Calculated properties

transition-state theory on rev-vdW-DF2//r2SCAN+rVV10 (no better than guessing on published processes) predicts that the initial uptake of bis(ethylcyclopentadienyl)ruthenium after the inhibitor (dimethylamino)trimethylsilane (100 Pa; a layer with a one-molecule gap in each cell wherever it stays, which leaves SiOCH with none) on TiN(111), with a full layer of NH in the places of the next N versus methylated amorphous SiO2 (a model of SiOCH), with 2.8 Si-CH3 and 1.4 OH per nm² (precursor at 10 Pa) (remark: this method missed its lab check on sticking probabilities; first steps on ideal surfaces, not a film's selectivity; one patch of a glass that a learned potential made; the limits are for a further step that takes 1 s or no time; the slab may have a lower form; this approach missed its lab check on selectivity; uptake on NH-covered TiN may be too low; uptake on SiOCH may be too high) has a lower limit of log10 of the uptake rate on NH-covered TiN over that on SiOCH (150 °C) of -11.0 and a upper limit of log10 of the uptake rate on NH-covered TiN over that on SiOCH (150 °C) of -8.1.